Computed values

compound; system; theory; remark; ground-state QTAIM charge of C [e]; q_Bader(C) with the core hole (hole charge included) [e]; Bader electrons gained by the adsorbate upon core-hole creation (overestimates the charge transfer)
am-SiO2 with a surface OH concentration of 4.1 per nm²; "C atom (in a molecule with no bond to the surface; bonded to 2 H and 2 C) of intact adsorbed (2,4-dimethylpentadienyl)(ethylcyclopentadienyl)ruthenium, coverage 0.69 per nm²"; r2SCAN on r2SCAN+rVV10 geometries; "one small patch, and a learned potential made the glass; the surface is metastable, as it has a lower form"; 0.07; -1.08; 0.05